{"compound": "ZrRb₂Cl₄Br₂(010) surface", "space_group": "C2/m", "system": "slab thickness = 3.6 Å", "method": "HSEsol", "conduction band minimum below the vacuum level [eV]": 3.05}
{"compound": "GaAlS3", "system": "neutral Ga-on-Al antisite in a sheet, 20-atom cell", "method": "LDA", "conduction band minimum below the vacuum level [eV]": 4.49}
{"compound": "WSrO₄(010) surface", "space_group": "Cmc2₁", "system": "slab thickness = 14.5 Å", "method": "PBEsol", "conduction band minimum below the vacuum level [eV]": 4.23}
{"compound": "MgB2C2", "space_group": "Pnnm", "system": "(001) surface, 5.5 Å film", "method": "r2SCAN+D3(BJ)", "conduction band minimum below the vacuum level [eV]": 3.77}
{"compound": "NaICl₂(101̄0) surface", "space_group": "P6₃/mmc", "system": "slab thickness = 3.8 Å", "method": "PBEsol", "conduction band minimum below the vacuum level [eV]": 3.98}
{"compound": "cubic ZrCaF₆(110) surface", "space_group": "Fm3̄m", "system": "slab thickness = 12.0 Å", "method": "HSE03", "conduction band minimum below the vacuum level [eV]": 2.48}
{"compound": "AgBaSbSe₃(010) surface", "space_group": "P2₁/m", "system": "slab thickness = 4.2 Å", "method": "optB88-vdW", "conduction band minimum below the vacuum level [eV]": 3.01}
{"compound": "MgBaS₂(001) surface", "space_group": "Pnma", "system": "slab thickness = 20.7 Å", "method": "HISS", "conduction band minimum below the vacuum level [eV]": 3.19}
{"compound": "PtTeSe4", "space_group": "C2/m", "system": "sheet, 1 layer", "method": "r2SCAN+D3(BJ)", "conduction band minimum below the vacuum level [eV]": 4.53}
{"compound": "SrGeF", "system": "(112̄0) thin film, thickness t ≈ 8 Å (ordered-cell indices)", "method": "HSEsol", "conduction band minimum below the vacuum level [eV]": 2.84}
{"compound": "AgKF₆(112̄0) surface", "space_group": "R3̄m", "system": "slab thickness = 7.7 Å", "method": "mBEEF", "conduction band minimum below the vacuum level [eV]": 8.21}
{"compound": "NiAs-type MgTe(112̄0) surface", "space_group": "P6₃/mmc", "system": "slab thickness = 6.3 Å", "method": "LDA", "conduction band minimum below the vacuum level [eV]": 4.75}